DFT results

r2SCAN+rVV10 predicts that the reaction Si-O + H2S → Si-SH + H-O of one molecule with one Si-O bond in fluorosilicate glass (SiOF) with 7% F (modelled as Si36F8O68) (at one 1.59 Å bond picked as typical, with the attacked Si bonded to 1 F and 3 O, and the leaving O to 2 Si at an angle of 153° to the bond) (remark: the glass is a bond-switching model) has a ZPE correction to the energy of the reactant complex (relative to the isolated molecule and pristine glass) of 0.07 eV.
r2SCAN+rVV10 gives the reaction Si-O + H2S → Si-SH + H-O of one molecule with one Si-O bond in OSG (SiCOH) with one methyl group per Si atom (modeled as Si22C22O33H66) (site selected for a low-energy activated complex, Si–O distance 1.63 Å, first shell of 3 O and 1 C for the attacked Si and 2 Si for the leaving O, Si–O–Si = 132°) (remark: the glass is a bond-switching model) a ZPE correction to the energy of the reactant complex (relative to the isolated molecule and pristine glass) of 0.06 eV and a ΔZPE of reaction (vs. free molecule + bare glass) of 0.13 eV.
r2SCAN+rVV10 predicts that the reaction Ge-Se + HBr → Ge-Br + H-Se of one molecule with one Ge-Se bond in GeSe2 glass (attack on the Ge of an GeSe4 unit at one 2.39 Å bond chosen for a low saddle point, leaving Se shared by 2 Ge with a bridging angle of 103°) (remark: a learned potential made the glass; counted from a lower form of the glass) has a ZPE correction to the energy of the reactant complex (relative to the isolated molecule and pristine glass) of 0.03 eV and a ΔZPE of reaction (vs. free molecule + bare glass) of 0.05 eV.
r2SCAN+rVV10 predicts that the reaction As-As + HF → As-F + H-As of one molecule with one As-As bond in As2Se3 glass (at one 2.57 Å bond picked for a low product, with the attacked As bonded to 2 Se and 1 As, and the leaving As to 2 Se and 1 As at angles of 97° and 98° to the bond) (remark: a learned potential made the glass) has a ZPE correction to the energy of the reactant complex (relative to the isolated molecule and pristine glass) of 0.04 eV and a ΔZPE of reaction (vs. free molecule + bare glass) of 0.00 eV.
r2SCAN+rVV10 predicts that the reaction Zr-O + HBr → Zr-Br + H-O of one molecule with one Zr-O bond in ZrO2 glass (one typical bond, r = 2.18 Å, θ(Zr–O–Zr) = 102°/103° to it, nearest neighbors of attacked Zr: 7 O, of leaving O: 3 Zr) (remark: a learned potential made the glass; other bonds change too) has a ZPE correction to the energy of the reactant complex (relative to the isolated molecule and pristine glass) of 0.10 eV.
r2SCAN+rVV10 gives the reaction Si-O + NH3 → Si-NH2 + H-O of one molecule with one Si-O bond in densified amorphous SiO2 network (attack on the Si of an SiO4 unit at one 1.64 Å bond chosen for a low saddle point, leaving O shared by 2 Si with a bridging angle of 122°) (remark: the glass is a bond-switching model) a ZPE correction to the energy of the reactant complex (relative to the isolated molecule and pristine glass) of 0.14 eV, a ΔE_ZPE at the TS (vs. free gas + empty glass) of 0.01 eV and a ΔZPE of reaction (vs. free molecule + bare glass) of 0.08 eV.
r2SCAN+rVV10 gives the reaction Si-O + H2O → Si-OH + H-O of one molecule with one Si-O bond in amorphous TiSi2O6 (at one 1.61 Å bond picked as typical, with the attacked Si bonded to 4 O, and the leaving O to 2 Si at an angle of 134° to the bond) (remark: a learned potential made the glass; other bonds change too; counted from a lower form of the glass) a ZPE correction to the energy of the reactant complex (relative to the isolated molecule and pristine glass) of 0.13 eV.
r2SCAN+rVV10 predicts that the reaction Hf-O + H2 → Hf-H + H-O of one molecule with one Hf-O bond in La2Hf2O7 glass (at one 2.15 Å bond picked for a low transition state and for a low product, with the attacked Hf bonded to 6 O, and the leaving O to 2 Hf and 2 La at angles of 90°, 123° and 126° to the bond) (remark: a learned potential made the glass; other bonds change too; the energy may include a settling of the glass) has a ZPE correction to the energy of the reactant complex (relative to the isolated molecule and pristine glass) of 0.17 eV, a ΔE_ZPE at the TS (vs. free gas + empty glass) of 0.11 eV and a ΔZPE of reaction (vs. free molecule + bare glass) of 0.21 eV.
r2SCAN+rVV10 gives the reaction Ga-O + H2O → Ga-OH + H-O of one molecule with one Ga-O bond in InGaZnO4 glass (for one 1.91 Å Ga–O bond chosen for a low-energy transition state, attacked Ga bonded to 5 O, leaving O bonded to 2 Ga and 1 In at 104° and 105° to that bond) (remark: a learned potential made the glass; other bonds change too) a ZPE correction to the energy of the reactant complex (relative to the isolated molecule and pristine glass) of 0.10 eV and a ΔZPE of reaction (vs. free molecule + bare glass) of 0.12 eV.
r2SCAN+rVV10 gives the reaction Si-CH3 + H2S → Si-SH + CH4 of one molecule with one Si-CH3 bond in low-k organosilicate glass (SiCOH) with a 1:3 CH3:Si ratio (Si30C10O55H30 supercell) (single typical site: bond length 1.84 Å, Si under attack with 3 O and 1 C neighbors, departing C with 3 H and 1 Si neighbors and angles to the bond of 110°, 111° and 111°) (remark: the glass is a bond-switching model) a ZPE correction to the energy of the reactant complex (relative to the isolated molecule and pristine glass) of 0.03 eV and a change in zero-point energy on reaction, from the free gas and the empty glass to the reacted glass and the free by-product of 0.07 eV.